Within DFT (PBEsol), a neutral vacant aluminum site (site 1 of 5) in Al7 Cu1 [P2/m, monoclinic] (calculated in a cell of 32 atoms) is found to have a density of states within about 0.4 eV of the Fermi energy of 0.384 states/eV per atom.
Within DFT (PBE), a neutral copper interstitial defect in triniobium octachloride [P-3m1, trigonal] (calculated in a cell of 44 atoms) (remark: doubtful) is found to have a density of states within about 0.4 eV of the Fermi energy of 0.233 states/eV per atom.
Within DFT (PBE), Al1 Zr1 [P-6m2, hexagonal] is found to have a density of states within about 0.4 eV of the Fermi energy of 1.011 states/eV per atom.
A15 triniobium aluminide [Pm-3n, cubic] was studied in r2SCAN meta-GGA, where its density of states within about 0.4 eV of the Fermi energy equals 1.205 states/eV per atom.
Cd1 Co1 O6 Sn2 [R3, rhombohedral] was studied in rev-vdW-DF2, where its density of states within about 0.4 eV of the Fermi energy equals 0.234 states/eV per atom, its spin polarization near E_F equals -95.53 % and its largest local spin magnetic moment μ_spin equals 2.575 μ_B.
Within LAK, a neutral Re vacancy in cubic ReO3 [Pm-3m] (32-atom cell) (remark: doubtful) is found to have a density of states within about 0.4 eV of the Fermi energy of 0.261 states/eV per atom.
A vanadium-for-titanium substitution in N2 Ti1 Zr1 [R-3m, rhombohedral] (V doping level: 14.3%) was studied in DFT (PBEsol), where its density of states within about 0.4 eV of the Fermi energy equals 0.414 states/eV per atom.
Ge1 Si1 W1 [I4mm, tetragonal] was studied in LAK, where its density of states within about 0.4 eV of the Fermi energy equals 0.135 states/eV per atom.
Heusler VCo2Sn was studied in r2SCAN meta-GGA, where its density of states within about 0.4 eV of the Fermi energy equals 0.635 states/eV per atom, its spin polarization near E_F equals 98.43 % and its largest local spin magnetic moment μ_spin equals 1.189 μ_B.
An arsenic-for-tin substitution (site 2 of 7) in Ge5 Sn7 [Cm, monoclinic] (As doping level: 7.14%) was studied in DFT (PBEsol), where its density of states within about 0.4 eV of the Fermi energy equals 0.231 states/eV per atom.
Within DFT (PBEsol), MoGaAs [Fmm2] (under +0.8% of biaxial strain in the (110) plane) is found to have a density of states within about 0.4 eV of the Fermi energy of 0.281 states/eV per atom.
Within r2SCAN meta-GGA, a manganese-for-titanium substitution in Nb1 Si4 Ti1 [F222, orthorhombic] (1 of 6 replaced) is found to have a density of states within about 0.4 eV of the Fermi energy of 0.284 states/eV per atom, a spin polarization near E_F of 4.79 %, a total spin magnetic moment of the cell of 2.84 μ_B and a largest local spin magnetic moment μ_spin of 2.833 μ_B.
Within DFT (PBEsol), Ge1 Hf1 O8 Sn1 W1 [Imm2, orthorhombic] is found to have a density of states within about 0.4 eV of the Fermi energy of 0.259 states/eV per atom and a mixing energy relative to HfSn2GeO8 and HfW2GeO8 in the Immm structure of 35.47 meV per atom.
As3 Ga6 N2 P1 [P31m, trigonal] was studied in DFT (PBEsol), where its density of states within about 0.4 eV of the Fermi energy equals 0.082 states/eV per atom.
Al6 Nb1 W1 [P4/mmm, tetragonal] was studied in WC, where its density of states within about 0.4 eV of the Fermi energy equals 0.438 states/eV per atom.
Within DFT (PBE), a selenium-for-nitrogen substitution (next to 2 Hf and 4 Ti) in C2 Hf3 N2 Ti1 [P4mm, tetragonal] (1 of 8 replaced) is found to have a density of states within about 0.4 eV of the Fermi energy of 0.212 states/eV per atom.